Simulation summary

compound, symmetry, theory, result
Rh2NiF12, P-1, DFT-HSE06, theoretical min. direct gap 1.98 eV
Ni3PS, P21/m, DFT-r2SCAN, ΔHf -0.44 eV per atom